DFT results

Q: What does r2SCAN+D3(BJ) give for BiTeSeCl4 (P-1)?
A: The energy of mixing from BiTe2Cl4 and BiSe2Cl4 in the P-1 structure is -21.89 meV/atom.